[PBEsol+DMFT] LaNiO2 (P4/mmm, no. 123), -1% biaxial strain in the (100) plane (remark: doubtful: the differences between the cells may be largely numerical noise or rounding): mass enhancement of the quasiparticles = 10.15
[PBEsol+DMFT] TaCoCuAl (Pmm2, no. 25) (remark: doubtful: differences from other cells or methods may come from unequal k-meshes, smearings or other settings): mass enhancement of the quasiparticles = 1.253